Compound & Symmetry & Functional & Result \\
\hline
Ba$_{2}$IrPt$_{3}$Sb$_{4}$ & P-4m2, no. 115 & r2SCAN meta-GGA & average Bader volume of Ba 25.0 Å3; average Bader volume of Ir 24.7 Å3; average Bader volume of Pt 25.2 Å3; average Bader volume of Sb 22.7 Å3 \\
CsFeH$_{3}$CP$_{2}$O$_{10}$ & P2$_{1}$/c, no. 14 & r²SCAN+U+rVV10 shifted to the HSE06 gap & direct absorption onset at α = 1 μm⁻¹ 4.18 eV; theoretical E$_{onset}$ − E$_{g}$ 0.00 eV; direct absorption onset at α = 10 μm⁻¹ 4.61 eV; α$_{dir}$(589 nm) 0.00 per μm; photovoltaic efficiency limit of a 0.5 μm film from direct optical transitions 0.0 % \\
C$_{12}$N$_{2}$Br$_{2}$F$_{8}$ & P2$_{1}$/c, no. 14 & r²SCAN + SOC & r²SCAN bandgap including SOC 2.03 eV \\
Na2RhO3 & C2/m & r2SCAN meta-GGA & transport spin polarization -100 % \\
CuTe2Se2 & C2/c & r²SCAN+rVV10 & minimum Cu–Se interatomic distance 2.37 Å; minimum Cu–Te interatomic distance 2.57 Å \\
LiTl3U3S8 & R-3m & r²SCAN+rVV10 & average volume per atom 27.0 Å³/atom \\
YCoIr & Imma, no. 74 & r2SCAN meta-GGA & μ_Y -0.12 μ_B; μ_Co 1.83 μ_B; μ_Ir 0.27 μ_B \\
Ti6In2S & P-62m & r2SCAN meta-GGA & Ti-3d N(E$_{F}$) per eV per Ti atom 0.87; In-5s N(E$_{F}$) per eV per In atom 0.012; In-5p N(E$_{F}$) per eV per In atom 0.17; S-3p N(E$_{F}$) per eV per S atom 0.016 \\
NiPtAl2 & P4/mmm & r2SCAN meta-GGA & ħω_p 7.10 eV; √⟨v_F²⟩ 8.41 ×10⁵ m/s; figure of merit ρ$_{0λ}$ 8.42 ×10⁻¹⁶ Ω m²; minimum plasma energy ħω_p 6.70 eV; ω$_{p}$,max 7.29 eV; resistivity–mean free path product along the best axis 8.25 ×10⁻¹⁶ Ω m² \\
Ca$_{3}$In$_{2}$Ge$_{3}$ & Cmcm, no. 63 & HSE06 hybrid DFT & theoretical bandgap 0.00 eV \\
ZnIn$_{5}$S$_{8}$ & F-43m, no. 216 & r2SCAN meta-GGA & ⟨q$_{Bader}$⟩(Zn) 0.98 e; ⟨q$_{Bader}$⟩(In) 1.37 e; ⟨q$_{Bader}$⟩(S) -0.98 e \\
Cr$_{3}$Al & Immm, no. 71 & r2SCAN meta-GGA & n-type DOS effective mass 2.4 m_0; conduction-band effective DOS at 300 K 9.6e+19 cm^-3; ΔE to next CB (same spin) 0.01 eV; effective mass of a hole (m*$_{h}$) 0.49 m_0; m$_{dh}$* 0.77 m_0; effective density of states in the valence band at 300 K 1.7e+19 cm^-3 \\